DFT results

Al1 As3 Ga2 (space group P3m1, No. 156) by PBE+D3(BJ) => theoretical smallest direct gap 0.757 eV
yttrium niobate (space group P2_1, No. 4), -0.8% (100) biaxial strain by GLLB-SC => theoretical band gap 4.79 eV; vs experiment: unstrained YNbO4 (C2/c): optical gap 4.3 eV (luminescence excitation spectrum)